Computed values

According to GGA-PBE, Ni3Be4B3 (P63mc) has a shear modulus of 118 GPa and a Young's modulus of 294 GPa.